HSE06 run on diamond cubic Si in Fd3̄m, #227, pair made of interstitial C and a C substitutional, charge -1, spin 1/2, about C2v symmetry, nucleus: Si with 1 C at 1.85 Å and 3 Si at 2.34 to 2.43 Å, 2.77 Å from the atom with the most spin, mean of 2 alike (remark: the isotropic part lacks core polarization) finished: ²⁹Si principal hyperfine coupling constant (smallest in magnitude) = -118 MHz, intermediate-magnitude principal value of the ²⁹Si hyperfine tensor = -118 MHz, largest-magnitude principal value of the ²⁹Si hyperfine tensor = -135 MHz